Computed values

- rhombohedral LaNiZnAl [R3m, #160]: DFT (r2SCAN) real part of the dielectric function at 633 nm -5.3, ε″(633 nm) 15
- orthorhombic RuCuZn6 [Cmmm, #65]: DFT (r2SCAN) real part of the dielectric function at 633 nm 0.98, ε″(633 nm) 17
- hexagonal Ti4AsN3 [P6_3/mmc, #194]: DFT (r2SCAN) real part of the dielectric function at 633 nm -14, ε″(633 nm) 19
- orthorhombic YSc2Pt [Cmcm, #63]: DFT (r2SCAN) real part of the dielectric function at 633 nm -0.37, ε″(633 nm) 15